Calculated properties

N occupying the oxygen site in underdense a-InGaZnO4 (ρ = 5.53 g cm⁻³) (fourfold O site in the pristine host, with Ga at 1.90 Å, Zn at 2.02 and 2.12 Å, and In at 2.11 Å) was studied in HSE06 (relaxed in HSE06) (remark: a learned potential made the glass; not checked against measurements, and a related check on crystals missed; one site in one model), where its ΔE for filling V_O with ½N2 (q = 0 → -1, EF = E_CBM, negative if favorable) equals 0.27 eV and its ΔE for filling V_O with ½N2 (q = +2 → -1, EF = E_CBM, negative if favorable) equals 0.29 eV. Within HISS, chlorine substituting for oxygen in amorphous indium gallium oxide with In:Ga = 1:2 (at the oxygen site whose three bonds to gallium measured 1.87, 1.88 and 2.04 Å before defect formation) (remark: a learned potential made the glass; not checked against measurements; one site in one model) is found to have a ΔE for filling V_O with ½Cl2 (q = 0 → +1, EF = E_CBM, negative if favorable) of -1.77 eV and a ΔE for filling V_O with ½Cl2 (q = +2 → +1, EF = E_CBM, negative if favorable) of -2.09 eV. nitrogen substituting for oxygen in amorphous indium gallium oxide with In:Ga = 1:1 (O site originally coordinated by Ga (1.81 Å) and two In (2.05 and 2.21 Å)) was studied in HSE06 (relaxed in HSE06) (remark: a learned potential made the glass; not checked against measurements, and a related check on crystals missed; one site in one model), where its ΔE for filling V_O with ½N2 (q = 0 → -1, EF = E_CBM, negative if favorable) equals 1.10 eV and its ΔE for filling V_O with ½N2 (q = +2 → -1, EF = E_CBM, negative if favorable) equals 0.91 eV. the N_O defect in a-In-Ga-Zn-O with a cation ratio of In:Ga:Zn = 1:3:2 (at an O position whose bonds measured 1.82 and 1.88 Å to Ga and 1.94 Å to Zn before the defect was introduced) was studied in DD-PBE0 (remark: a learned potential made the glass; not checked against measurements, and a related check on crystals missed; one site in one model), where its ΔE for filling V_O with ½N2 (q = 0 → -1, EF = E_CBM, negative if favorable) equals -0.41 eV and its ΔE for filling V_O with ½N2 (q = +2 → -1, EF = E_CBM, negative if favorable) equals -2.74 eV.